{"compound": "Zr10Ga3Bi3", "space_group": "P-62m", "method": "LDA", "remark": "doubtful: it includes the strain energy of another functional's geometry", "enthalpy of formation [eV/atom]": -0.51}